When Ag3PS4 [Pmn21] is calculated with MACE-MPA-0 (machine-learned potential), the formation energy is -0.19 eV/atom.

We ran r2SCAN meta-GGA on Ag$_5$Sr [P6/mmm, #191] (under biaxial strain of +3% in the (11$\bar{2}$0) plane) and found that its density of states within about 0.2 eV of the Fermi level is 0.371 states/eV per atom and its mean in-plane stress, positive in tension is 2.898 GPa.

We ran HSE06 hybrid DFT on K$_2$GeF$_2$Cl$_4$ [I4/mmm, #139] and found that its electron effective mass is 0.62 m_e.

We ran SevenNet-l3i5+D3(BJ) (machine-learned potential) on 3R-gallium monoselenide (+2% axial strain in the [1$\bar{1}$00] direction) (remark: without LO-TO splitting) and found that its highest zone-center phonon is 283 cm-1. As measured, unstrained GaSe (γ, R3m) has a highest zone-centre phonon of 307.4 cm⁻¹ (single crystal, 298 K, A1 mode, Raman scattering).

We ran HSE06 hybrid DFT on hafnium germanate [P$\bar{4}$2$_1$m, #113] and found that its theoretical smallest direct gap is 4.403 eV.

We ran r²SCAN+SOC on ZnAu$_2$SiS$_4$ [I$\bar{4}$2m, #121] and found that its formation energy is -0.40 eV/atom.

We ran r2SCAN meta-GGA on CrV$_3$ [Fm$\bar{3}$m, #225] (using the V$_3$Mo cell parameters) (remark: doubtful: the cells may be in different spin or electronic states, so their differences needn't come from the stated change) and found that its density of states within about 0.2 eV of the Fermi level is 1.443 states/eV per atom and its mean Fermi velocity is 3.383 10⁵ m/s.

We ran DFT (PBEsol) on CdMgSSe [P3m1, #156] and found that its theoretical smallest direct gap is 1.240 eV.